Calculated properties

Crystal  Space group  Theory  Result
Pt5Pd2Rh  No. 139  PBE  density 17.50 g/cm³; cohesive energy 5.11 eV/atom; states at Fermi level 2.12 per eV per atom
LiWF6  P-1  r²SCAN+U  calculated band gap 1.99 eV